Calculations on the gas-phase reaction AlCl2(acac) → AlCl2 + acac (acac: acetylacetonato) with a collision-limit estimate on CCSD(T)//PBE0-D3(BJ) (remark: not checked against measurements) yield a log₁₀ of the upper-bound high-pressure-limit rate coefficient in s⁻¹ at 200 °C of -43.6, a log₁₀ of the upper-bound high-pressure-limit rate coefficient in s⁻¹ at 300 °C of -32.3 and a log₁₀ of the upper-bound high-pressure-limit rate coefficient in s⁻¹ at 400 °C of -24.4.
Calculations on the gas-phase reaction BiMe2(tBu) → BiMe2 + tBu with a collision-limit estimate on CCSD(T)//PBE0-D3(BJ) (remark: not checked against measurements) yield a log₁₀ of the upper-bound high-pressure-limit rate coefficient in s⁻¹ at 200 °C of -1.4, a log₁₀ of the upper-bound high-pressure-limit rate coefficient in s⁻¹ at 300 °C of 2.3 and a log₁₀ of the upper-bound high-pressure-limit rate coefficient in s⁻¹ at 400 °C of 4.8.